compound & symmetry & case & method & result \\
\hline
Ta5WC6 & C2/m & - & DFT-PBEsol & density of states within about 0.4 eV of the Fermi level 0.338 states/eV per atom; shear modulus (Hill average) 233.6 GPa; Young's modulus (Hill average) 573.6 GPa; Poisson's ratio (Hill average) 0.228; longitudinal speed of sound in a polycrystal 6.681 km/s; transverse speed of sound in a polycrystal 3.967 km/s \\
Cu3AsS4 & P-43m & Sn substituting for S, 1 in 16 & DFT-PBEsol & density of states within about 0.4 eV of the Fermi level 0.344 states/eV per atom \\
CaHfAg$_{2}$Sb$_{4}$ (calcium hafnium silver antimonide) & P4mm & neutral native antimony interstitial, periodic cell with 32 atoms & DFT-PBEsol & density of states within about 0.4 eV of the Fermi level 0.372 states/eV per atom \\
Sn$_{2}$Si$_{4}$CGe$_{5}$ & R3 & neutral missing silicon atom (next to 4 Ge), periodic cell with 24 atoms & rVV10 & density of states within about 0.4 eV of the Fermi level 0.254 states/eV per atom \\
HfPd5Cu2 & C2/m & neutral Pd vacancy (next to 4 Hf and 8 Pd), 32-atom cell & r²SCAN+SOC & density of states within about 0.4 eV of the Fermi level 0.289 states/eV per atom \\
auricupride (AuCu$_{3}$) & - & tungsten-for-copper substitution, 1 in every 24 substituted & DFT-r2SCAN & density of states within about 0.4 eV of the Fermi level 0.387 states/eV per atom \\
BaIrPdO$_{6}$ (barium iridium palladium oxide) & P312 & neutral native barium interstitial, periodic cell with 27 atoms & DFT-PBEsol & density of states within about 0.4 eV of the Fermi level 0.534 states/eV per atom; spin polarisation near the Fermi level -4.59 %; net spin moment of the cell 5.08 μB; largest spin moment on one atom 0.676 μB \\
VRh6Al & P4/mmm & neutral H interstitial, 32-atom cell & DFT-HSE06 & density of states within about 0.4 eV of the Fermi level 0.460 states/eV per atom \\
SnPtTa$_{4}$S$_{12}$ (tin platinum tantalum sulfide) & P-1 & - & rev-vdW-DF2 & density of states within about 0.4 eV of the Fermi level 0.219 states/eV per atom; energy of mixing from PtTa2S6 and SnTa2S6 in the C2/m structure 16.61 meV/atom \\
LaPdGa & P-6m2 & - & HSE12s & density of states within about 0.4 eV of the Fermi level 0.636 states/eV per atom \\
NbIr7 & Fm-3m & - & LDA+SOC & density of states within about 0.4 eV of the Fermi level 0.778 states/eV per atom \\
C15 TaCo2 & Fd-3m & Ti substituting for Co, 25% Ti & DFT-r2SCAN & density of states within about 0.4 eV of the Fermi level 0.974 states/eV per atom; spin polarisation near the Fermi level -4.43 %; net spin moment of the cell 1.251 μB; largest spin moment on one atom 0.261 μB \\
Sc-Ru-In compound Sc$_{3}$Ru$_{2}$In$_{3}$ & P31m & - & LDA+SOC & density of states within about 0.4 eV of the Fermi level 0.725 states/eV per atom \\
TiHf$_{2}$NbO$_{8}$ (titanium hafnium niobium oxide) & Pmm2 & erbium-for-hafnium substitution (site 2 of 2), 1 in every 4 substituted & DFT-HSE06 & density of states within about 0.4 eV of the Fermi level 0.082 states/eV per atom; spin polarisation near the Fermi level -48.70 %; net spin moment of the cell 2.5 μB; largest spin moment on one atom 2.959 μB \\
Mg-Ga-Al compound Mg$_{5}$Ga$_{4}$Al$_{4}$ & P-1 & neutral missing gallium atom, periodic cell with 26 atoms & DFT-r2SCAN & density of states within about 0.4 eV of the Fermi level 0.377 states/eV per atom \\
Ti$_{2}$InN MAX phase & - & selenium-for-nitrogen substitution, 1 in every 8 substituted & DFT (LDA) & density of states within about 0.4 eV of the Fermi level 0.594 states/eV per atom \\
CoSn2 & I4/mcm & Ta substituting for Sn, 1 in 16 & DFT-r2SCAN & density of states within about 0.4 eV of the Fermi level 0.504 states/eV per atom \\
Hf$_{6}$ZrCN$_{6}$ & R3m & - & rev-vdW-DF2 & density of states within about 0.4 eV of the Fermi level 0.285 states/eV per atom \\
Sc$_{6}$Sb$_{5}$Se & C2/m & neutral missing antimony atom (site 1 of 3), periodic cell with 36 atoms & HISS & density of states within about 0.4 eV of the Fermi level 0.256 states/eV per atom \\
Ta-Ru-In compound Ta$_{2}$Ru$_{3}$In & P4/mmm & - & DFT-PBEsol & density of states within about 0.4 eV of the Fermi level 0.767 states/eV per atom \\
YRe$_{4}$Si$_{2}$ (yttrium rhenium silicide) & P4$_{2}$/mnm & - & BEEF-vdW & density of states within about 0.4 eV of the Fermi level 0.483 states/eV per atom \\
antiperovskite La$_{3}$AlN & - & gallium-for-aluminum substitution, 1 in every 8 substituted & HISS & density of states within about 0.4 eV of the Fermi level 0.394 states/eV per atom \\
Y$_{8}$GeTe$_{3}$Se$_{3}$ & R-3m & iodine-for-tellurium substitution, 1 in every 6 substituted & DFT-PBEsol & density of states within about 0.4 eV of the Fermi level 0.453 states/eV per atom \\
Pd-In compound Pd$_{3}$In$_{7}$ & Im-3m & magnesium-for-palladium substitution, 1 in every 12 substituted & DFT-PBEsol & density of states within about 0.4 eV of the Fermi level 0.230 states/eV per atom \\
TaNb$_{2}$Si$_{2}$ (tantalum niobium silicide) & P4/mbm & neutral missing silicon atom, periodic cell with 30 atoms & DFT (LDA) & density of states within about 0.4 eV of the Fermi level 0.485 states/eV per atom \\
HfTiCu & P4/mmm & Ta substituting for Hf, 1 in 8 & DFT-r2SCAN & density of states within about 0.4 eV of the Fermi level 0.684 states/eV per atom \\
Mg$_{4}$Ir$_{2}$GeSi & P-6m2 & - & DFT-r2SCAN & density of states within about 0.4 eV of the Fermi level 0.255 states/eV per atom \\
ZrTa$_{2}$Pt$_{2}$Se$_{10}$ (zirconium tantalum platinum selenide) & P-3m1 & - & DFT-r2SCAN & density of states within about 0.4 eV of the Fermi level 0.276 states/eV per atom \\
Pt-In compound Pt$_{2}$In$_{3}$ & P-3m1 & - & SCAN+rVV10 & density of states within about 0.4 eV of the Fermi level 0.221 states/eV per atom \\
Pd$_{2}$B (palladium boride) & Pnnm & germanium-for-palladium substitution, 1 in every 16 substituted & GAM & density of states within about 0.4 eV of the Fermi level 0.254 states/eV per atom \\
ε-FeSi-type NiSi & - & - & DFT (LDA) & density of states within about 0.4 eV of the Fermi level 0.358 states/eV per atom \\
RhIn4 & P2/m & - & DFT-HSE06 & density of states within about 0.4 eV of the Fermi level 0.412 states/eV per atom \\